According to HSE06@PBE, indium gallium aluminum nitride (InGa3Al2N6) (Cm) ((001) biaxial strain, ε = +1%) has a computed lowest direct bandgap of 2.798 eV.

At the GW (G0W0 from PBE) level, SiGe (P-6m2) (-0.5% biaxial strain in the (10-10) plane) shows a computed lowest direct bandgap of 1.068 eV.